Calculated properties

trigonal GeSi4C4Sn [P3m1], biaxially strained by +1.5% in the (0001) plane / GFN1-xTB (tight binding) / volume 14 Å³/atom